According to PBE0-D3(BJ)//ωB97X-D3(BJ), the gas-phase dissociative ionization e⁻ + GaMe3(NH3) → GaMe2(NH3) + CH3⁺ + 2 e⁻ (remark: not checked against measurements) has a thermodynamic threshold energy at 0 K of 13.22 eV.
At the CCSD(T)//ωB97X-D3(BJ) level, the electron-attachment-induced cleavage of vapor-phase AsOCl into neutral AsO and the atomic chlorine anion (remark: not checked against measurements) shows a thermodynamic threshold energy at 0 K of -0.14 eV.
According to B2GP-PLYP-D3(BJ)//ωB97X-D3(BJ), the gas-phase dissociative ionization e⁻ + RuF2(NH2) → RuF(NH2) + F⁺ + 2 e⁻ (remark: not checked against measurements; a ground state's spin is unsure) has a thermodynamic threshold energy at 0 K of 21.29 eV.
At the r2SCAN-D4//ωB97X-D3(BJ) level, the gas-phase ion-pair formation e⁻ + In(CH2SiMe3)Cl2 → InCl2⁻ + CH2SiMe3⁺ (rearranged) + e⁻ (remark: not checked against measurements) shows a thermodynamic threshold energy at 0 K of 5.86 eV.
At the CCSD(T)//ωB97X-D3(BJ) level, the gas-phase ion-pair formation e⁻ + tBuNHNH2 → (CH3)2CNHNH2⁺ + CH3⁻ + e⁻ (parent molecule: tert-butylhydrazine) (remark: not checked against measurements) shows a thermodynamic threshold energy at 0 K of 8.56 eV.
At the r2SCAN-D4//ωB97X-D3(BJ) level, the gas-phase ion-pair formation e⁻ + Cu(NMe2)2 → Cu(NMe2)⁺ + NMe2⁻ + e⁻ (remark: not checked against measurements; a structure keeps a stray imaginary mode) shows a thermodynamic threshold energy at 0 K of 9.35 eV.
At the B2GP-PLYP-D3(BJ)//ωB97X-D3(BJ) level, the gas-phase dissociative electron attachment e⁻ + Al(O)H → AlH + O⁻ (remark: not checked against measurements) shows a thermodynamic threshold energy at 0 K of 3.89 eV.
At the ωB97M-V//ωB97X-D3(BJ) level, the gas-phase electron-impact dissociative ionization e + GaCl2 → GaCl⁺ + Cl + 2e (remark: not checked against measurements) shows a thermodynamic threshold energy at 0 K of 11.89 eV.
According to r2SCAN-D4//ωB97X-D3(BJ), the electron-attachment-induced dissociation of vapor-phase CF3CF=CHF into CHFCFCF2⁻ and neutral F (parent molecule: (Z)-1,2,3,3,3-pentafluoropropene) (remark: not checked against measurements) has a thermodynamic threshold energy at 0 K of 3.69 eV.
At the CCSD(T)//ωB97X-D3(BJ) level, the gas-phase reaction e + BH2(PH3) → PH3⁺ + BH2 + 2e (remark: not checked against measurements) shows a thermodynamic threshold energy at 0 K of 11.27 eV.
At the B2GP-PLYP-D3(BJ)//ωB97X-D3(BJ) level, the gas-phase dissociative electron attachment e⁻ + SnHEt3 → SnHEt2 + C2H5⁻ (remark: not checked against measurements) shows a thermodynamic threshold energy at 0 K of 3.06 eV.
According to CCSD(T)//ωB97X-D3(BJ), the gas-phase dissociative ionization e⁻ + AsH(CF3) → AsH⁺ + CF3 + 2 e⁻ (remark: not checked against measurements) has a thermodynamic threshold energy at 0 K of 12.01 eV.
According to ωB97M-V//ωB97X-D3(BJ), the electron-attachment-induced cleavage of vapor-phase YCl2 into neutral YCl and the atomic chlorine anion (remark: not checked against measurements) has a thermodynamic threshold energy at 0 K of 1.28 eV.
According to PBE0-D3(BJ)//ωB97X-D3(BJ), the gas-phase dissociative electron attachment e⁻ + GeF(dmamp) → Ge(dmamp)⁻ (rearranged) + F (dmamp: 1-dimethylamino-2-methyl-2-propoxo) (remark: not checked against measurements) has a thermodynamic threshold energy at 0 K of 5.37 eV.
At the CCSD(T)//ωB97X-D3(BJ) level, dissociative electron capture by gaseous SiCl(NCO) to give Si(NCO)⁻ and atomic chlorine (remark: not checked against measurements) shows a thermodynamic threshold energy at 0 K of 3.12 eV.
At the CCSD(T)//ωB97X-D3(BJ) level, the gas-phase dissociative ionization e⁻ + TiMeCl2 → TiMeCl⁺ + Cl + 2 e⁻ (remark: not checked against measurements) shows a thermodynamic threshold energy at 0 K of 12.26 eV.